Simulation summary

## 2H-ZnSe, +1% axial strain in the [0001] direction
DFT-PBEsol results
lattice constant a: 3.964 Å
length of lattice vector c: 6.595 Å
ρ: 5.342 g/cm^3
mean nearest-neighbour distance: 2.440 Å
shortest Se–neighbor distance in the first coordination shell: 2.440 Å
longest Se bond length in the first coordination shell: 2.452 Å
observed: unstrained ZnSe (wurtzite, P63mc): a = 3.996 Å (298 K), density 5.26 g/cm³ (300 K)

## ordered W<sub>0.25</sub>Mo<sub>0.75</sub>S<sub>1.5</sub>Se<sub>0.5</sub> (Pm), +0.5% axial strain in the [010] direction
r²SCAN+D3(BJ) results
lattice constant a: 5.535 Å
b-axis length: 3.219 Å
length of lattice vector c: 12.53 Å
ρ: 6.114 g/cm^3
mean nearest-neighbour distance: 2.419 Å
shortest Se–neighbor distance in the first coordination shell: 2.523 Å